Calculated properties

Zn2GeSiN4 (P21), N vacancy, site 2a at 0.44 0.87 0.39; r2SCAN with HSE06 band edges (remark: further charges may be stable); unpaired electrons (charge +3) 0.00; unpaired electrons (charge +1) 0.00; unpaired electrons (charge 0) 1; unpaired electrons (charge -1) 0.00
KMo2O2Cl7 (C2/c), (010) surface, ending in Cl (out of KCl3) over O2Cl2, 2 Mo, 2 Cl, KCl2 (out of KCl3) and KCl3, from the bulk band edges; r2SCAN+U+rVV10; electron affinity 5.02 eV
InMgCuTe₃ (Cm, no. 8), magnesium vacancy; HSE06 hybrid DFT; transition level above valence band (-1/-2) 0.38 eV; transition level below conduction band (-1/-2) 1.03 eV
bixbyite In₂O₃ (Ia3̄, no. 206), complex formed by a substitutional carbon impurity at the oxygen site and a substitutional carbon impurity at the oxygen site; HSE06 hybrid DFT (remark: C_O–C_O(+6) may not be converged; a level of C_O–C_O may be missing); net spin moment (charge +6) 0 μB
SnMgAg₂Se₄ (I4̄, no. 82), selenium vacancy; r2SCAN+rVV10 with HSE06 band edges (remark: further charges may be stable); zero phonon line (electron capture at charge +1) 1.05 eV; relaxation energy (electron capture at charge +1) 0.40 eV; mean phonon energy (electron capture at charge +1) 17 meV; lower bound on the Huang Rhys factor (electron capture at charge +1) 23.7; classical barrier to nonradiative capture (electron capture at charge +1) 0.25 eV; emission peak if radiative (electron capture at charge +1) 0.64 eV
PtTiSi (Pnma, no. 62), (100) facet, top layer Ti, then Pt; r2SCAN meta-GGA; tensile surface stress averaged over directions -1.5 N/m
InCdAsS (R3m, no. 160), neutral indium vacancy, indium chemical potential at its upper limit; r2SCAN+rVV10; formation energy 4.02 eV
GaSrBa₂ (Cmcm, no. 63); r2SCAN+rVV10; formation energy -0.24 eV/atom